DFT results

Formula, Symmetry, Case, Method, Result
AlN (aluminium nitride), #186, "N knock-on, wurtzite phase, primary knock-on atom with 4 Al nearest neighbors, 192-atom simulation cell, T = 0 K, initial velocity toward one of them ~3° off the bond, 3° from the vector to a nearest neighbor and 71° from the c-axis, aimed 0.1 Å wide of the Al atom 1.9 Å ahead", r2SCAN molecular dynamics, maximum PKA displacement at a recoil energy of 11.9 eV 1.12 angstrom; maximum PKA displacement at a recoil energy of 14.3 eV 1.23 angstrom; maximum PKA displacement at a recoil energy of 17.2 eV 1.33 angstrom; maximum PKA displacement at a recoil energy of 20.6 eV 1.42 angstrom; maximum PKA displacement at a recoil energy of 24.8 eV 1.52 angstrom; maximum PKA displacement at a recoil energy of 29.7 eV 1.63 angstrom
Si (elemental silicon), #227, "Si knock-on, PKA coordinated by 4 Si, 144-atom supercell, 0 K, recoil direction [1 0.47 0.85], 16° from the direction to a bonded neighbor, impact parameter 0.7 Å with the Si atom 2.3 Å ahead", r2SCAN molecular dynamics, maximum PKA displacement at a recoil energy of 6.91 eV 0.82 angstrom; maximum PKA displacement at a recoil energy of 8.29 eV 0.89 angstrom; maximum PKA displacement at a recoil energy of 9.95 eV 1.00 angstrom; maximum PKA displacement at a recoil energy of 11.9 eV 1.23 angstrom; maximum PKA displacement at a recoil energy of 13.1 eV 1.44 angstrom; maximum PKA displacement at a recoil energy of 14.3 eV 1.71 angstrom